First-principles data

Calculations on a H atom occupying an O lattice site (H_O) (site 2 of 3) in ZrMoO5 in C2/c, #15 (1/20 substitution) with vdW-DF yield a net spin moment of the cell of 1 μB and a largest spin moment on one atom of 0.723 μB. Calculations on Lu2Pt in Pnma, #62 with rMS-RPBEl yield a density of states within about 0.4 eV of the Fermi level of 0.835 states/eV per atom.